We ran rev-vdW-DF2 on the band of the bend of NH bonded to Hf and two Si (the higher in wavenumber of 2 such; one mode per cell) at the reacting site after the step N-H* + Hf(NMe2)4 → N-Hf(NMe2)3* + HNMe2 on amorphous Si3N4 surface carrying 4.3 × 10¹⁴ NH2/cm² and 4.3 × 10¹⁴ NH/cm² (cell area 1.2 nm²) (remark: such values missed their lab check in r2SCAN+rVV10; one small patch, and a learned potential made the glass; the product may have lower forms) and found that its harmonic frequency is 1151 1/cm.
When a Ga atom (bonded to 5 O; 3.37 Å from the defect) at an O vacancy (charge 0; the missing O was bonded to 3 Ga; nearest metals Ga at 1.5 Å, Ga at 1.5 Å, Ga at 3.4 Å, Ga at 3.7 Å and Ga at 3.7 Å) in amorphous InGaO_x (In/Ga = 1/5) is calculated with HSE06 on r2SCAN geometries (remark: such values missed their lab check; a learned potential made the glass; includes a lasting rearrangement of the glass), the gallium-71 quadrupolar coupling C_Q is 16.8 MHz.
We ran r2SCAN with HSE06 band edges on C incorporated on the Ga sublattice (C_Ga) in AlGa7As8 (F-43m) (alloy with ordered site occupancy, 4a crystallographic site with 4 adjacent arsenic atoms, 2.46 Å away on average) (remark: spin-orbit coupling matters here, and is left out; this method missed its lab check) and found that its donor level (1+/0) above Ev is 0.98 eV, its donor level (1+/0) below Ec is 0.50 eV, its acceptor level (0/1-) above Ev is 1.27 eV and its acceptor level (0/1-) below Ec is 0.22 eV.
We ran harmonic transition-state theory on RPBE//rev-vdW-DF2 on the reaction Ir(cod)(Cp)* → Ir(cyclo[CCHCHCHCH])(cod)* + H* on Ir(211) precovered with 5.5 H per nm² (1.82 nm² cell, cod: 1,5-cyclooctadiene) (remark: the barrier may be far too high, as the path may not begin at the reactant's lowest pose; may be too fast, as any rise to the separated fragments isn't counted) and found that its log10 γ (reaction probability per gas-phase collision with the surface, no blocking by the layer, 300 °C) is -14.7.
When the reaction MoCp2Cl2* → MoCpCl2* + (Cp)* on Mo(110) precovered with 9.1 CO per nm² (1.75 nm² cell) is calculated with harmonic transition-state theory on RPBE//rev-vdW-DF2 (remark: the barrier may be far too high, as the path may not begin at the reactant's lowest pose; any barrier to entering the layer is left out; no saddle, and the path may rise further; may be too fast, as any rise to the separated fragments isn't counted), the log10 γ (reaction probability per gas-phase collision with the surface, no blocking by the layer, 300 °C) is -16.1.
When CH2OH(ads) on Rh(100) is calculated with rev-vdW-DF2, the net atoms-in-molecules (AIM) charge of the adsorbate is -0.06 e, the adsorption-induced work function change at a coverage of one adsorbate per 1.16 nm² is -0.38 eV and the harmonic ν_max of the adsorbate is 3458 1/cm.
When the reaction SiBrI3* → SiI3* + Br* on Si-terminated C49-TiSi2(021) (axes a < c < b) is calculated with harmonic transition-state theory on optB88-vdW//rev-vdW-DF2 (remark: the same calculation in rev-vdW-DF2 missed its lab check on barriers; a lower path, on which other bonds change too, may exist; further bonds break past the saddle), the log10 of the rate constant of the forward reaction in s⁻¹ at 200 °C is 7.8, the log10 of the rate constant of the forward reaction in s⁻¹ at 300 °C is 8.7, the log10 of the rate constant of the forward reaction in s⁻¹ at 400 °C is 9.3 and the log10 of the reaction probability per gas-surface collision at 300 °C is -2.8.
We ran r2SCAN on an O atom (of a hydroxyl; neighbours Ga at 1.90 Å (which has 4 O), Zn at 1.98 Å (4 O), Zn at 2.46 Å (3 O); H at 0.987 Å; 0.99 Å from the defect) at interstitial H (charge -1; as a hydroxyl; nearest metals Ga at 2.4 Å, Zn at 2.5 Å, Zn at 2.6 Å, Zn at 2.6 Å and Ga at 2.7 Å) in amorphous GaZnO_x (Ga/Zn = 2/1) (remark: not checked against measurements; a learned potential made the glass; metals trap two of the electrons; includes a lasting rearrangement of the glass; without the cell's charged background, about 0.2 eV higher per unit of positive charge; with the core hole its sign may differ) and found that its O 1s BE shift (initial state only) vs. mean O BE of the defect-free film is 0.96 eV and its initial-state O 1s core-level binding energy shift relative to the same atom in the defect-free structure is 1.28 eV.
When the reaction HF(g) → HF(surface, split or whole) on diamond(100)-(2×1), with one H on each dimer atom, after adsorbing 4.0 HF per nm² (1.01 nm² cell) is calculated with rev-vdW-DF2//r2SCAN+rVV10 (remark: r2SCAN+rVV10 missed its lab check on metals; a rebuilt layer, which a real surface needn't reach), the mean ΔE_rxn from zero up to this coverage is -0.02 eV and the ΔEr averaged over the coverage interval starting at 3.0 nm⁻² and ending at this coverage is -0.43 eV.
We ran r2SCAN-D4//ωB97X-D3(BJ) on the gas-phase adduct of MoOCl4 with CH3SH preceding protonolysis to MoO(CH3S)Cl3 and HCl (multiplicity = 1) (remark: not checked against measurements) and found that its enthalpy relative to the separated reactants at 298 K is -47.7 kJ mol⁻¹.
When a surface Cu atom (bonded to 8 Cu, and to N of the adsorbate; 0.1 Å above the adsorbate-free surface's top heavy atom) beside intact adsorbed aniline on bare Cu(100) (coverage 0.99 per nm²) is calculated with r2SCAN on r2SCAN+rVV10 geometries, the ground-state Bader charge of Cu is 0.12 e and the Bader charge on Cu in the core-hole state, including the charge of the hole is 0.60 e.
When aqueous-phase HF attack cleaving the Ti–N linkage of the Ti(OH)3-NHTi(OH)3 cluster representing an oxidized titanium nitride surface (microsolvated by 3 extra waters, 1 mol/L etchant, metal binds the entering ligand first) is calculated with ωB97M-V/SMD//B3LYP-D4 (remark: this method missed its lab check; includes the metal's uptake of water; the metal may hold too few waters; forms with a further bridge, which can be much lower, were left out), the INT electronic energy vs. separated reactants (non-water ligand added to metal, target bond unbroken) is -147.8 kJ mol⁻¹.
When the Pd(111) slab with a single H-for-Pd substitution at 4.5 Å depth (H displaced to one side of the vacant site, energy includes forming the vacancy) is calculated with BEEF-vdW on rescaled rev-vdW-DF2 geometries (remark: the same calculation in rev-vdW-DF2 missed its lab check on pure metals), the substitution energy E_sub, H on Pd site, μ_H = ½ μ(H2, gas), μ_Pd = μ(bulk Pd) is 1.04 eV.
When an O atom (bonded to 1 In, 1 Ga and 1 Zn; 3.06 Å from the defect) (the higher in shift of 2 such) at an O vacancy holding one H (charge -1; as H on metal; the missing O was bonded to 2 In and 2 Zn; nearest metals Zn at 1.8 Å, Zn at 2.0 Å, In at 2.1 Å, In at 2.6 Å and Zn at 3.8 Å) in amorphous InGaZnO4 is calculated with r2SCAN (remark: not checked against measurements; a learned potential made the glass; it may ionize in a larger cell; metals trap two of the electrons, and in HSE06 such forms are almost never as stable as charge +1; without the cell's charged background, about 0.2 eV higher per unit of positive charge; with the core hole its sign may differ), the O 1s BE shift (initial state only) vs. mean O BE of the defect-free film is -0.11 eV and the initial-state O 1s core-level binding energy shift relative to the same atom in the defect-free structure is 0.22 eV.
We ran PBE0-D3(BJ) on r2SCAN+rVV10 geometries on the reaction Si-CH3 + H2S → Si-SH + CH4 of one molecule with one Si-CH3 bond in organosilicate glass (SiCOH) with CH3/Si = 1/3 (Si30C10O55H30 model) (site selected as typical, Si–C distance 1.83 Å, first shell of 3 O and 1 C for the attacked Si, 3 H and 1 Si for the leaving C, Si–C–neighbor angles 110°, 111°, 112°) (remark: the glass is a bond-switching model) and found that its theoretical gamma-point energy gap of the simulation cell before exposure to the molecule is 8.08 eV, its theoretical Eg (supercell, Γ, pre-reaction complex) is 6.43 eV, its theoretical zone-centre energy gap of the cell at the reaction's saddle point is 5.90 eV and its theoretical Eg(Γ) of the product cell is 6.84 eV.
When a short-circuited W(110)/ZrO2(001)/W(110) capacitor with a polar Pca2_1 film (8 cation planes thick, bcc W strained to fit the film, abrupt single-domain model, polarization counted from cubic fluorite, with 1/2 O removed and 1/2 F added for each outermost cation at its top interface, polarized toward the top interface, planes counted from the interface that the polarization points away from) is calculated with r2SCAN+rVV10 (remark: not checked against measurements), the average Bader charge of the cations in cation plane 7 is 2.67 e and the average Bader charge of the cations in cation plane 8 is 2.21 e.
We ran r2SCAN+rVV10 on BaTiO3 (perovskite, 8 f.u. cell, 4 Y in place of Ba, 4 Al in place of Ti) (one special quasirandom structure, stress-free, space group P1) (remark: not checked against measurements) and found that its theoretical band gap is 2.9 eV.
When a C atom (in C2H6InO; bonded to 3 H and In) of the adsorbed product of the step O-InMe2* + H2O2 → O-InMe(OMe)* + H2O (earlier: InMe3 binds at O-H and loses Me as CH4) on bixbyite (Ia-3) In2O3 with a hydroxylated (111) face carrying bridging OH at an areal density of 3.4 nm⁻² (adsorbed at a surface density of 0.56 × 10¹⁴ per cm²) is calculated with HSE06 ΔSCF on r2SCAN+rVV10 geometries (remark: its lab check passed, but had no case like this; the product may have lower forms), the EB(C 1s) (adsorbate-free surface E_vac = 0, calibrated to one experimental line) is 288.79 eV.
We ran LAK on r2SCAN geometries on an O atom (bonded to 3 Ga; 3.34 Å from the defect) at interstitial H (charge -1; as a hydroxyl; nearest metals Ga at 2.3 Å, Ga at 2.3 Å, Ga at 2.4 Å, Ga at 2.5 Å and Ga at 2.9 Å) in amorphous Ga2O3 (remark: such values missed their lab check; a learned potential made the glass; metals trap two of the electrons; includes a lasting rearrangement of the glass) and found that its C_Q(¹⁷O) is 3.99 MHz.
When the vacancy-Al pair (V_O–Al_Zr) in m-ZrO2 (charge +2, spin 1/2, on the O site with 3 Zr at a mean 2.09 Å, about C1 symmetry, nucleus: Zr with 6 O at 2.02 to 2.22 Å, 2.15 Å from the atom with the most spin) is calculated with HSE06 (remark: the isotropic part is numerically unsure by about 3 MHz; the isotropic part lacks core polarization), the ⁹¹Zr hyperfine interaction tensor eigenvalue closest to zero is 13.1 MHz, the zirconium-91 principal hyperfine coupling (intermediate in magnitude) is 13.6 MHz and the ⁹¹Zr principal hyperfine coupling constant of largest magnitude is 15.0 MHz.
We ran G0W0@ωB97X-D3(BJ)//ωB97X-D3(BJ) on gaseous NI (name: nitrogen monoiodide) (remark: not checked against measurements) and found that its electron binding energy of occupied level 1, numbered downward from the highest with degenerate levels taken together is 10.1 eV, its electron binding energy of occupied level 2, numbered downward from the highest with degenerate levels taken together is 11.3 eV, its electron binding energy of occupied level 3, numbered downward from the highest with degenerate levels taken together is 12.2 eV, its electron binding energy of occupied level 4, numbered downward from the highest with degenerate levels taken together is 13.4 eV, its electron binding energy of occupied level 5, numbered downward from the highest with degenerate levels taken together is 19.3 eV and its electron binding energy of occupied level 6, numbered downward from the highest with degenerate levels taken together is 20.9 eV.
We ran r2SCAN+rVV10//rev-vdW-DF2 on the reaction TaCp(NH)(CO)2* → TaCp(CO)2* + NH* on N-terminated ε-TaN(10-11) (remark: this method puts whole depositions too far uphill; a pose with a barely broken bond is lower) and found that its reaction energy at infinite separation of the adsorbed species is -0.15 eV.
We ran rev-vdW-DF2 on SiH3CH3 adsorbed on Ru/Si-terminated CsCl-type RuSi(110) precovered with 2.1 tmm per nm² (0.97 nm² cell, tmm: trimethylenemethane) (remark: it may split as it lands) and found that its shortest Si–Ru bond length between adsorbate and surface is 2.43 Å, its minimum Si-Si bond length between adsorbate and surface is 2.86 Å, its shortest H–Ru bond length between adsorbate and surface is 1.67 Å, its longest C–H bond in the adsorbed species is 1.10 Å, its intra-adsorbate C–Si bond length is 1.89 Å and its longest Si–H bond in the adsorbed species is 1.86 Å.
We ran HSE06 on Ir incorporated on the Hf sublattice (Ir_Hf) in monoclinic HfO2 (P21/c) (charge 0, spin 1/2, about C1 symmetry, nucleus: O with 3 Hf at 2.08 to 2.13 Å, 2.67 Å from the atom with the most spin) and found that its ¹⁷O A-tensor eigenvalue of smallest magnitude is -16.0 MHz, its principal component of A(¹⁷O) with the second-largest magnitude is -16.0 MHz, its ¹⁷O HFC principal value Aii (greatest in magnitude) is -46.9 MHz and its core spin-polarisation contribution to A_iso(¹⁷O) is 8.26 MHz.
We ran HISS on an O vacancy near the interface of amorphous Al2O3 on SnO(001) (6.1 Å into the amorphous Al2O3 from interface 2, at a site bonded to 3 Al) (remark: one site in one model; a metastable level in HSE06; not converged with the cell's size; the same calculation in HSE06 missed its lab check) and found that its (+1/0) charge transition level above the VBM of SnO is 0.19 eV.
We ran RPBE//rev-vdW-DF2 on cyclo[CH(SiH3)CHCHCHCH] adsorbed on Mo/Si-terminated tetragonal MoSi2(110) (remark: the same calculation in rev-vdW-DF2 missed its lab check; some starts fell apart, so it may be short-lived) and found that its adsorbate binding energy (negative = attractive) is -0.74 eV and its formation energy referenced to gas-phase SiH4, CH4 and H2 is 5.94 eV.
When the band of the symmetric Si-C stretch of CH3 bonded to Si (mixed with the symmetric Si-O stretch of O bonded to two Si; one mode per cell) at the reacting site before the step O-SiMe3* + MoO2Cl2 → O-MoO2Cl* + SiMe3Cl (earlier: SiMe3(NMe2) binds at O-H and loses NMe2 as HNMe2) on (101) surface of α-cristobalite SiO2 with 4.9 Q³ silanols/nm² (cell area 1.6 nm²) is calculated with PBEsol, the average length of the stretching bonds is 1.864 Å.
We ran r2SCAN-D4//ωB97X-D3(BJ) on the gas-phase dissociation Pt(OH)(acac) → Pt(acac) + OH (acac: acetylacetonato) (remark: not checked against measurements) and found that its bond dissociation energy at 0 K is 3.78 eV.
When N on O's site next to Sc on Hf's site in HfZrO4 (Pc) (polar orthorhombic phase, Hf and Zr in alternate (001) planes, charge +3, spin 1/2, on the O site with 2 Hf and 1 Zr at a mean 2.11 Å, about C1 symmetry, nucleus: Zr with 7 O at 2.09 to 2.31 Å, 3.06 Å from the atom with the most spin) is calculated with PBEsol on HSE06 geometries (remark: the isotropic part is numerically unsure by about 3 MHz; the isotropic part lacks core polarization), the isotropic hyperfine parameter a for zirconium-91 is -22.6 MHz.
We ran HSE06 on r2SCAN geometries on a Ga atom (bonded to 5 O; 3.90 Å from the defect) at an O vacancy holding two H (charge +2; as one H on metal and a hydroxyl; the missing O was bonded to 2 In and 1 Zn; nearest metals In at 1.8 Å, Zn at 2.5 Å, Zn at 2.7 Å, In at 2.8 Å and Zn at 3.2 Å) in amorphous InGaZnO_x (In/Ga/Zn molar ratio 2/1/2) (remark: such values missed their lab check; a learned potential made the glass; the structure isn't a minimum in HSE06; includes a lasting rearrangement of the glass) and found that its gallium-71 quadrupolar coupling C_Q is -18.0 MHz.
When a neutral S atom on As's site in clean GaAs(001) beta2(2x4) (2.55 nm² surface cell) is calculated with RPBE//r2SCAN+rVV10 (remark: r2SCAN+rVV10 missed its lab check; the reference has a trapped carrier, so it depends on that one's depth), the surface segregation energy from layer 7 to the outermost layer, negative if favored is -0.22 eV, the segregation energy from the seventh atomic layer to the third atomic layer (a fourfold site) (negative if favourable) is -0.36 eV and the segregation energy from layer 7 to layer 5, negative if favored is -0.22 eV.
We ran HSE06 ΔSCF on r2SCAN+rVV10 geometries on a Cl atom (in Cl4HMo; bonded to Mo; 2.3 Å above the adsorbate-free surface's top heavy atom; one of 3 alike) of reacted MoOCl4 (split into Cl4Mo (on H) and O (on Si)) on Si(100)-(2×1), with one H on each dimer atom (coverage 0.85 per nm²) (remark: its lab check passed, but had no case like this; other products may be lower) and found that its EB(Cl 2p3/2) (adsorbate-free surface E_vac = 0, calibrated to one experimental line) is 203.79 eV.